{"compound": "tetragonal In4AuNi", "space_group": "P4/mmm", "method": "LAK", "density of states within about 0.2 eV of the Fermi level [states/eV per atom]": 0.363}